First-principles data

* aqueous cleavage of the Hf-O bond of Hf(OH)3-OY(OH)2(H2O) (a cluster model of doped or mixed HfO2) by water, microsolvated by 3 additional waters, hydrolysis in pure water: LC-ωPBE-D3(BJ)/SMD//B3LYP-D4 (remark: this method missed its lab check; includes the metal's uptake of water; the metal may hold too few waters; forms with a further bridge, which can be much lower, were left out) activation free energy ΔG‡ for breaking the Hf-O bond at 25 °C (referenced to infinitely separated reactants) -62.8 kJ mol⁻¹, Gibbs free energy change from the separated reactants to the product complex at 25 °C -80.9 kJ mol⁻¹
* Si–Br bond-breaking reaction of Si(SiH₃)₃–Br, a cluster model for Si following halogen-based etching, with OH⁻(aq), microsolvated with 1 extra H2O, 1 mol·L⁻¹ etchant, adduct-free direct route: ωB97M-V/C-PCM//B3LYP-D4 (remark: this method missed its lab check; no saddle was found, so a constrained structure stands in for it; in ωB97M-V/SMD it lies below a neighboring minimum, so is no barrier from that side; with so few waters the separated reactants lie too high, so the etchant seems too reactive) Gibbs energy of activation Δ‡G at 25 °C referenced to the separated reactants (Si–O bond making, Si–Br bond breaking, hydrogen transfer) 27.8 kJ mol⁻¹
* the aqueous cleavage of the Ta-O bond of TaO(OH)2-OTaO(OH)2 (a cluster model of Ta2O5) by acid hydrolysis with H3O⁺, 2 further explicit waters, etchant at 1 mol/L, hydrolysis: ωB97M-V/C-PCM//B3LYP-D4 (remark: this method missed its lab check; no saddle was found, so a constrained structure stands in for it; includes the metal's uptake of water; the metal may hold too few waters; forms with a further bridge, which can be much lower, were left out) activation free energy ΔG‡ for breaking the Ta-O bond at 25 °C (referenced to infinitely separated reactants) -47.9 kJ mol⁻¹
* aqueous cleavage of the Ga-O bond of Ga(OH)2(H2O)-OZn(OH)(H2O)2 (a cluster model of an oxide of In, Ga, Zn or Sn, such as IGZO or ITO) by OH⁻, hydrolysis in 1 M etchant with 3 extra explicit solvent waters: ωB97M-V/SMD//B3LYP-D4 (remark: this method missed its lab check; includes the metal's uptake of water; the metal may hold too few waters; forms with a further bridge, which can be much lower, were left out) activation free energy ΔG‡ for breaking the Ga-O bond at 25 °C (referenced to infinitely separated reactants) -3.4 kJ mol⁻¹